Relaxed structures from a DFT study of MoO2I2 adsorbed on Mo(321) precovered with 5.4 I per nm²

They can include metastable forms and reference structures, such as a clean host or a free molecule. Learned potentials proposed many of the starting structures, and made any amorphous part.

A slab (I8Mo67O2), relaxed in rev-vdW-DF2 with the first 30 atoms held:
77
Lattice="9.9571 0 0 -1.9914 11.1768 0 0 0 25" pbc="T T F"
Mo 0 0 6
Mo 7.966 1.863 6
Mo 5.974 3.726 6
Mo 3.983 5.588 6
Mo 1.991 7.451 6
Mo 0 9.314 6
Mo 2.987 0.532 6.841
Mo 0.996 2.395 6.841
Mo 8.961 4.258 6.841
Mo 6.97 6.121 6.841
Mo 4.978 7.983 6.841
Mo 2.987 9.846 6.841
Mo 5.974 1.065 7.683
Mo 3.983 2.927 7.683
Mo 1.991 4.79 7.683
Mo 0 6.653 7.683
Mo 7.966 8.516 7.683
Mo 5.974 10.379 7.683
Mo 8.961 1.597 8.525
Mo 6.97 3.46 8.525
Mo 4.978 5.322 8.525
Mo 2.987 7.185 8.525
Mo 0.996 9.048 8.525
Mo -0.996 10.911 8.525
Mo 3.983 0.266 9.366
Mo 1.991 2.129 9.366
Mo 0 3.992 9.366
Mo 7.966 5.854 9.366
Mo 5.974 7.717 9.366
Mo 3.983 9.58 9.366
Mo 6.99 0.801 10.231
Mo 4.996 2.649 10.203
Mo 3.005 4.525 10.209
Mo 1.013 6.375 10.202
Mo -0.978 8.248 10.218
Mo 6.986 10.127 10.202
Mo 0.037 10.63 11.02
Mo 0.035 1.321 11.063
Mo 8.003 3.193 11.069
Mo 6.029 5.039 11.061
Mo 4.019 6.893 11.058
Mo 2.031 8.733 11.056
Mo 7.027 7.473 11.845
Mo 3.027 1.833 11.902
Mo 1.027 3.706 11.885
Mo -0.973 5.58 11.928
Mo 4.989 9.311 11.894
Mo 2.984 11.158 11.889
Mo 7.987 0.483 12.718
Mo 4.054 4.211 12.741
Mo 0.042 7.964 12.727
Mo 8.039 9.818 12.728
Mo 5.974 2.322 12.772
Mo 1.97 6.035 12.807
Mo 5.089 6.763 13.449
Mo 1.072 10.357 13.43
Mo 0.999 1.043 13.466
Mo 8.951 2.951 13.566
Mo 6.947 4.825 13.554
Mo 2.988 8.453 13.556
Mo 1.974 3.344 14.287
Mo 7.911 7.179 14.341
Mo 6.032 9.115 14.315
Mo 3.966 10.748 14.335
Mo 3.905 1.638 14.428
Mo -0.124 5.387 14.35
O 1.885 5.378 14.847
O 3.679 7.13 14.927
Mo 3.867 5.155 15.106
I 6.899 1.918 15.432
I 8.036 10.659 15.574
I 1.656 10.593 16.148
I 6.39 5.585 16.296
I -0.029 3.345 16.379
I -0.248 7.256 16.519
I 4.967 9.374 16.877
I 3.729 3.072 16.966

A slab (I8Mo67O2), relaxed in rev-vdW-DF2 with the first 30 atoms held:
77
Lattice="9.9571 0 0 -1.9914 11.1768 0 0 0 25" pbc="T T F"
Mo 0 0 6
Mo 7.966 1.863 6
Mo 5.974 3.726 6
Mo 3.983 5.588 6
Mo 1.991 7.451 6
Mo 0 9.314 6
Mo 2.987 0.532 6.841
Mo 0.996 2.395 6.841
Mo 8.961 4.258 6.841
Mo 6.97 6.121 6.841
Mo 4.978 7.983 6.841
Mo 2.987 9.846 6.841
Mo 5.974 1.065 7.683
Mo 3.983 2.927 7.683
Mo 1.991 4.79 7.683
Mo 0 6.653 7.683
Mo 7.966 8.516 7.683
Mo 5.974 10.379 7.683
Mo 8.961 1.597 8.525
Mo 6.97 3.46 8.525
Mo 4.978 5.322 8.525
Mo 2.987 7.185 8.525
Mo 0.996 9.048 8.525
Mo -0.996 10.911 8.525
Mo 3.983 0.266 9.366
Mo 1.991 2.129 9.366
Mo 0 3.992 9.366
Mo 7.966 5.854 9.366
Mo 5.974 7.717 9.366
Mo 3.983 9.58 9.366
Mo 6.987 0.817 10.201
Mo 5.003 2.667 10.23
Mo 3 4.521 10.206
Mo 1.014 6.384 10.217
Mo -0.99 8.245 10.198
Mo 6.976 10.13 10.2
Mo 0.035 1.331 11.079
Mo 8.014 3.174 11.058
Mo 6.03 5.035 11.05
Mo 4.013 6.885 11.061
Mo 2.02 8.765 11.066
Mo 0.039 10.627 11.078
Mo 4.98 9.31 11.847
Mo 3.034 1.842 11.874
Mo 1.018 3.752 11.919
Mo -0.975 5.593 11.888
Mo 6.974 7.475 11.902
Mo 3.007 11.143 11.854
Mo 1.998 6.04 12.744
Mo -0.003 7.874 12.721
Mo 7.984 9.811 12.683
Mo 7.971 0.492 12.804
Mo 6.061 2.354 12.758
Mo 3.984 4.201 12.764
Mo 0.998 1.198 13.509
Mo 7.016 4.863 13.465
Mo 4.989 6.569 13.454
Mo 9.019 3.002 13.576
Mo 2.972 8.521 13.55
Mo 0.944 10.345 13.562
Mo 4.05 1.446 14.221
Mo 5.808 8.95 14.314
Mo 3.985 10.914 14.337
Mo 1.998 3.446 14.37
Mo 0.001 5.31 14.447
Mo 7.938 7.387 14.354
O -1.008 10.599 14.435
Mo 7.102 10.997 15.203
I 5.309 3.683 15.382
I 0.8 8.365 15.508
O 7.301 9.025 15.649
I 4.341 7.33 16.054
I 8.861 2.377 16.296
I 2.622 1.328 16.591
I 1.705 4.939 16.708
I 8.108 5.933 16.719
I 4.664 10.953 16.973

A slab (I8Mo67O2), relaxed in rev-vdW-DF2 with the first 30 atoms held:
77
Lattice="9.9571 0 0 -1.9914 11.1768 0 0 0 25" pbc="T T F"
Mo 0 0 6
Mo 7.966 1.863 6
Mo 5.974 3.726 6
Mo 3.983 5.588 6
Mo 1.991 7.451 6
Mo 0 9.314 6
Mo 2.987 0.532 6.841
Mo 0.996 2.395 6.841
Mo 8.961 4.258 6.841
Mo 6.97 6.121 6.841
Mo 4.978 7.983 6.841
Mo 2.987 9.846 6.841
Mo 5.974 1.065 7.683
Mo 3.983 2.927 7.683
Mo 1.991 4.79 7.683
Mo 0 6.653 7.683
Mo 7.966 8.516 7.683
Mo 5.974 10.379 7.683
Mo 8.961 1.597 8.525
Mo 6.97 3.46 8.525
Mo 4.978 5.322 8.525
Mo 2.987 7.185 8.525
Mo 0.996 9.048 8.525
Mo -0.996 10.911 8.525
Mo 3.983 0.266 9.366
Mo 1.991 2.129 9.366
Mo 0 3.992 9.366
Mo 7.966 5.854 9.366
Mo 5.974 7.717 9.366
Mo 3.983 9.58 9.366
Mo 6.984 0.811 10.226
Mo 4.991 2.661 10.197
Mo 3.002 4.52 10.213
Mo 1.015 6.374 10.2
Mo -0.98 8.24 10.215
Mo 6.975 10.124 10.181
Mo 4.033 6.905 11.044
Mo 0.03 10.613 11.018
Mo 0.031 1.306 11.077
Mo 8.009 3.186 11.065
Mo 6.019 5.047 11.076
Mo 2.041 8.754 11.054
Mo 4.967 0.029 11.866
Mo 3.012 1.827 11.911
Mo 1.036 3.685 11.89
Mo -0.952 5.551 11.891
Mo 7.008 7.47 11.863
Mo 5.01 9.303 11.924
Mo 7.961 0.466 12.712
Mo 0.034 7.905 12.717
Mo 7.959 9.798 12.72
Mo 5.964 2.35 12.783
Mo 4.043 4.21 12.758
Mo 2.023 6.077 12.754
Mo 0.973 0.947 13.497
Mo 7.015 4.88 13.488
Mo 3.013 8.629 13.495
Mo 1.038 10.385 13.456
Mo 8.965 2.924 13.581
Mo 5.033 6.719 13.551
Mo 1.927 3.285 14.275
Mo 8.048 7.15 14.311
Mo 3.978 10.84 14.334
Mo 3.954 1.63 14.431
Mo 0.029 5.352 14.367
Mo 5.911 9.083 14.438
O 3.04 6.864 14.457
Mo 3.624 5.07 15.173
I 6.864 2.959 15.418
O 1.675 4.923 15.493
I -1.485 9.635 15.489
I 0.267 1.981 16.083
I 1.799 10.559 16.203
I 5.439 6.853 16.466
I -0.812 6.257 16.846
I 5.343 10.656 16.809
I 3.872 3.057 17.101

A slab (I8Mo67O2), relaxed in rev-vdW-DF2 with the first 30 atoms held:
77
Lattice="9.9571 0 0 -1.9914 11.1768 0 0 0 25" pbc="T T F"
Mo 0 0 6
Mo 7.966 1.863 6
Mo 5.974 3.726 6
Mo 3.983 5.588 6
Mo 1.991 7.451 6
Mo 0 9.314 6
Mo 2.987 0.532 6.841
Mo 0.996 2.395 6.841
Mo 8.961 4.258 6.841
Mo 6.97 6.121 6.841
Mo 4.978 7.983 6.841
Mo 2.987 9.846 6.841
Mo 5.974 1.065 7.683
Mo 3.983 2.927 7.683
Mo 1.991 4.79 7.683
Mo 0 6.653 7.683
Mo 7.966 8.516 7.683
Mo 5.974 10.379 7.683
Mo 8.961 1.597 8.525
Mo 6.97 3.46 8.525
Mo 4.978 5.322 8.525
Mo 2.987 7.185 8.525
Mo 0.996 9.048 8.525
Mo -0.996 10.911 8.525
Mo 3.983 0.266 9.366
Mo 1.991 2.129 9.366
Mo 0 3.992 9.366
Mo 7.966 5.854 9.366
Mo 5.974 7.717 9.366
Mo 3.983 9.58 9.366
Mo 6.987 0.8 10.215
Mo 4.989 2.663 10.2
Mo 2.997 4.532 10.221
Mo 1.015 6.388 10.212
Mo -0.987 8.235 10.202
Mo 6.985 10.119 10.212
Mo 6.009 5.025 11.044
Mo 4.018 6.903 11.032
Mo 2.027 8.775 11.038
Mo 0.03 1.31 11.087
Mo 7.997 3.143 11.086
Mo 0.049 10.64 11.058
Mo 5.022 0.008 11.882
Mo 3.035 1.864 11.902
Mo 0.994 3.73 11.857
Mo -0.987 5.536 11.902
Mo 6.968 7.466 11.916
Mo 5.025 9.307 11.893
Mo 3.987 4.264 12.716
Mo 0.025 7.861 12.713
Mo 8.017 9.749 12.702
Mo 7.986 0.42 12.843
Mo 5.967 2.345 12.751
Mo 2.03 6.056 12.761
Mo 2.981 8.555 13.415
Mo 1.026 1.153 13.517
Mo 6.973 4.88 13.464
Mo 5.014 6.591 13.477
Mo 1.049 10.397 13.523
Mo 8.882 2.852 13.623
Mo 3.989 1.707 14.338
Mo 1.874 3.469 14.289
Mo -0.065 5.265 14.32
Mo 7.991 7.287 14.354
O -0.794 10.484 14.403
Mo 3.855 10.812 14.373
Mo 5.747 8.948 14.484
Mo 7.351 10.858 15.125
I 6.652 2.991 15.431
I 1.414 7.404 15.382
O 7.506 8.867 15.566
I 0.15 2.079 16.288
I 4.908 6.869 16.252
I 1.747 10.958 16.395
I 3.409 3.554 16.598
I 8.619 5.757 16.826
I 5.287 10.683 16.941

A slab (I8Mo67O2), relaxed in rev-vdW-DF2 with the first 30 atoms held:
77
Lattice="9.9571 0 0 -1.9914 11.1768 0 0 0 25" pbc="T T F"
Mo 0 0 6
Mo 7.966 1.863 6
Mo 5.974 3.726 6
Mo 3.983 5.588 6
Mo 1.991 7.451 6
Mo 0 9.314 6
Mo 2.987 0.532 6.841
Mo 0.996 2.395 6.841
Mo 8.961 4.258 6.841
Mo 6.97 6.121 6.841
Mo 4.978 7.983 6.841
Mo 2.987 9.846 6.841
Mo 5.974 1.065 7.683
Mo 3.983 2.927 7.683
Mo 1.991 4.79 7.683
Mo 0 6.653 7.683
Mo 7.966 8.516 7.683
Mo 5.974 10.379 7.683
Mo 8.961 1.597 8.525
Mo 6.97 3.46 8.525
Mo 4.978 5.322 8.525
Mo 2.987 7.185 8.525
Mo 0.996 9.048 8.525
Mo -0.996 10.911 8.525
Mo 3.983 0.266 9.366
Mo 1.991 2.129 9.366
Mo 0 3.992 9.366
Mo 7.966 5.854 9.366
Mo 5.974 7.717 9.366
Mo 3.983 9.58 9.366
Mo 6.979 0.808 10.208
Mo 4.996 2.669 10.227
Mo 3.004 4.528 10.232
Mo 1.024 6.383 10.21
Mo -0.98 8.254 10.197
Mo 6.975 10.12 10.203
Mo 0.034 1.315 11.044
Mo 7.995 3.175 11.029
Mo 6.016 5.043 11.047
Mo 0.033 10.634 11.041
Mo 4.014 6.887 11.072
Mo 2.022 8.751 11.067
Mo 3.041 1.84 11.881
Mo 1.009 3.75 11.89
Mo -0.955 5.611 11.89
Mo 6.954 7.481 11.907
Mo 4.979 9.314 11.885
Mo 3.016 11.156 11.873
Mo 0.006 7.886 12.735
Mo 8.002 9.8 12.692
Mo 7.981 0.485 12.81
Mo 6.051 2.331 12.771
Mo 4.027 4.188 12.761
Mo 2.019 6.03 12.86
Mo 8.976 2.961 13.444
Mo 7.004 4.863 13.414
Mo 1.024 1.147 13.462
Mo 5.029 6.632 13.526
Mo 2.99 8.514 13.459
Mo 0.928 10.309 13.553
Mo 4.006 1.534 14.254
Mo 1.892 3.328 14.369
Mo -0.185 5.295 14.388
Mo 8.016 7.391 14.372
Mo 5.832 8.989 14.373
Mo 3.91 10.848 14.392
O -0.904 10.597 14.487
Mo 7.207 11.079 15.156
I 5.609 3.599 15.401
O 7.408 9.112 15.602
I 2.154 5.733 15.72
I 1.928 9.353 15.981
I 9.342 2.632 16.185
I 5.097 7.229 16.419
I 2.851 1.823 16.784
I 8.736 6.295 16.845
I 7.023 0.111 16.962

A slab (I8Mo67O2), relaxed in rev-vdW-DF2 with the first 30 atoms held:
77
Lattice="9.9571 0 0 -1.9914 11.1768 0 0 0 25" pbc="T T F"
Mo 0 0 6
Mo 7.966 1.863 6
Mo 5.974 3.726 6
Mo 3.983 5.588 6
Mo 1.991 7.451 6
Mo 0 9.314 6
Mo 2.987 0.532 6.841
Mo 0.996 2.395 6.841
Mo 8.961 4.258 6.841
Mo 6.97 6.121 6.841
Mo 4.978 7.983 6.841
Mo 2.987 9.846 6.841
Mo 5.974 1.065 7.683
Mo 3.983 2.927 7.683
Mo 1.991 4.79 7.683
Mo 0 6.653 7.683
Mo 7.966 8.516 7.683
Mo 5.974 10.379 7.683
Mo 8.961 1.597 8.525
Mo 6.97 3.46 8.525
Mo 4.978 5.322 8.525
Mo 2.987 7.185 8.525
Mo 0.996 9.048 8.525
Mo -0.996 10.911 8.525
Mo 3.983 0.266 9.366
Mo 1.991 2.129 9.366
Mo 0 3.992 9.366
Mo 7.966 5.854 9.366
Mo 5.974 7.717 9.366
Mo 3.983 9.58 9.366
Mo 6.974 0.811 10.194
Mo 4.998 2.667 10.226
Mo 3.003 4.526 10.206
Mo 1.008 6.39 10.211
Mo -0.988 8.253 10.197
Mo 6.99 10.111 10.218
Mo 0.047 1.308 11.04
Mo 2.02 8.771 11.029
Mo 8.001 3.178 11.09
Mo 6.028 5.048 11.068
Mo 4.02 6.887 11.065
Mo 0.051 10.619 11.053
Mo 5 9.314 11.834
Mo 4.988 0.004 11.924
Mo 3.012 1.859 11.884
Mo 1.005 3.73 11.893
Mo -0.971 5.589 11.912
Mo 6.986 7.44 11.904
Mo 7.94 0.497 12.707
Mo 4.046 4.182 12.735
Mo 5.965 2.311 12.753
Mo 2.082 6.088 12.788
Mo 0.01 7.961 12.755
Mo 7.988 9.798 12.751
Mo 1.026 1.085 13.425
Mo 3.048 8.587 13.449
Mo 8.975 2.863 13.504
Mo 5.029 6.729 13.481
Mo 6.958 4.783 13.618
Mo 1.008 10.408 13.585
Mo 2.032 3.563 14.264
Mo -0.128 5.327 14.308
Mo 6.015 9.075 14.317
Mo 3.982 10.875 14.331
Mo 3.896 1.573 14.43
Mo 7.948 7.267 14.45
O 1.826 5.632 14.881
Mo 1.019 7.608 15.079
I 9.048 0.391 15.37
I 4.797 4.789 15.461
O -0.578 6.67 15.782
I 8.264 3.817 16.075
I 3.482 8.321 16.19
I 0.277 9.951 16.285
I 5.575 1.102 16.694
I 2.105 2.453 16.799
I 6.914 8.122 16.912

A slab (I6Mo66), relaxed in rev-vdW-DF2 with the first 30 atoms held:
72
Lattice="9.9571 0 0 -1.9914 11.1768 0 0 0 25" pbc="T T F"
Mo 0 0 6
Mo 7.966 1.863 6
Mo 5.974 3.726 6
Mo 3.983 5.588 6
Mo 1.991 7.451 6
Mo 0 9.314 6
Mo 2.987 0.532 6.841
Mo 0.996 2.395 6.841
Mo 8.961 4.258 6.841
Mo 6.97 6.121 6.841
Mo 4.978 7.983 6.841
Mo 2.987 9.846 6.841
Mo 5.974 1.065 7.683
Mo 3.983 2.927 7.683
Mo 1.991 4.79 7.683
Mo 0 6.653 7.683
Mo 7.966 8.516 7.683
Mo 5.974 10.379 7.683
Mo 8.961 1.597 8.525
Mo 6.97 3.46 8.525
Mo 4.978 5.322 8.525
Mo 2.987 7.185 8.525
Mo 0.996 9.048 8.525
Mo -0.996 10.911 8.525
Mo 3.983 0.266 9.366
Mo 1.991 2.129 9.366
Mo 0 3.992 9.366
Mo 7.966 5.854 9.366
Mo 5.974 7.717 9.366
Mo 3.983 9.58 9.366
Mo 6.981 0.803 10.2
Mo 4.992 2.662 10.24
Mo 3.012 4.519 10.202
Mo 1.024 6.392 10.213
Mo -0.974 8.246 10.224
Mo 6.991 10.112 10.21
Mo 0.032 1.321 11.068
Mo 8.007 3.158 11.079
Mo 6.013 5.041 11.051
Mo 4.033 6.895 11.059
Mo 2.031 8.774 11.051
Mo 0.047 10.627 11.061
Mo 5 9.301 11.841
Mo 4.99 0.001 11.907
Mo 3.003 1.887 11.901
Mo 1.011 3.72 11.889
Mo -0.968 5.562 11.888
Mo 7.01 7.442 11.913
Mo 7.95 0.469 12.714
Mo 2.035 6.114 12.685
Mo 5.96 2.345 12.76
Mo 4.01 4.218 12.785
Mo 0.018 7.943 12.784
Mo 8.001 9.786 12.757
Mo 1.013 1.069 13.446
Mo 6.994 4.799 13.448
Mo 4.973 6.735 13.486
Mo 2.986 8.556 13.469
Mo 1.01 10.417 13.466
Mo 8.949 2.928 13.587
Mo 0.052 5.297 14.219
Mo 1.978 3.568 14.323
Mo 7.991 7.162 14.308
Mo 5.988 9.038 14.323
Mo 3.985 10.794 14.278
Mo 3.896 1.518 14.397
I 9.001 0.63 15.397
I 4.12 5.103 15.59
I 8.128 4.34 16.088
I 5.471 0.74 16.701
I 2.113 2.186 16.731
I 7.035 8.168 16.763
